Ba2MgBi2 (Cmc21) (-0.8% uniaxial strain along [010]) was studied in DFT (r2SCAN), where its direction-averaged hole mass m_h (harmonic mean) equals 0.261 m_e, its E_strained − E_unstrained equals 0.324 meV/atom and its applied uniaxial stress (σ > 0 for tension) equals -0.271 GPa.
V3B2 (P4/mbm) (+1.6% biaxial strain in the (001) plane) was studied in hybrid DFT (HSE06), where its calculated energy band gap equals 0.00 eV. When unstrained V3B2 (P4/mbm) is measured, the band gap is 0 eV (metallic, no gap).
Within LDA (VWN), PuAl3 (Pm-3m) (remark: not the ground state) is found to have a Fermi velocity averaged over the Fermi surface of 1.460 10⁵ m/s.
KLaSn2O6 (I-42m, tetragonal) ((001) plane strained biaxially by +1%) was studied in DFT (r2SCAN), where its E_strained − E_unstrained equals 2.125 meV/atom and its average in-plane stress (tensile positive) equals 2.824 GPa.
Within PET-MAD-S 1.6 (machine-learned potential), Cu8Ge (I4/mmm, tetragonal) (+1% biaxial (001) strain at constant perpendicular cell length) is found to have an E_strained − E_unstrained of 1.932 meV/atom and an average in-plane stress (tensile positive) of 2.557 GPa.
Within DFT (PBEsol), Cd3ZnHg2O6 (C2/c, monoclinic) is found to have a CBM effective mass of 0.84 m_e.
Within hybrid DFT (HSE06), Cd5Zn3S7Te (Cm, monoclinic) is found to have an average volume per atom of 24.3 A^3/atom.
TiPdGe (Pnma, orthorhombic) (+1% strain along the [001] axis, no transverse cell relaxation) was studied in DFT (PBEsol) (remark: doubtful: the average over energy may be far from the value at the Fermi level itself, and can even change the other way), where its DOS within ~0.4 eV of E_F equals 0.484 states/eV per atom.
A sheet of cadmium(II) bromide was studied in DFT-LDA, where its direction-averaged hole mass m_h (harmonic mean) equals 0.710 m_e.
FeAlGe (I4mm, tetragonal) was studied in MS1, where its average volume per atom equals 13.0 A^3/atom.
CoNi2Cu2Al5 (P4mm, tetragonal) was studied in DFT (r2SCAN), where its net magnetization equals 0.08 μ_B/atom.
Nb3Cr (Immm) was studied in optB88-vdW, where its DOS within ~0.2 eV of E_F equals 1.059 states/eV per atom and its Fermi velocity averaged over the Fermi surface equals 4.097 10⁵ m/s.
Within SevenNet-l3i5 (machine-learned potential), CuSnGeO5 (C2/c, monoclinic) is found to have a ΔH_f of -1.28 eV/atom.
Within DFT (r2SCAN), NbRh4Al (F-43m) (on the lattice of NbCo4Al) is found to have a nearest-neighbor distance averaged over all atoms of 2.454 Å and a mean distance d_avg of the 6 nearest atoms from the Rh site of 2.327 Å.
PdPtAgZn (I4/mmm, tetragonal) was studied in DFT (PBEsol), where its bulk elastic modulus equals 176 GPa.
Y3Ir2AgIn3 (P-62m) (at 8 GPa) was studied in EV93, where its DOS within ~0.2 eV of E_F equals 0.611 states/eV per atom.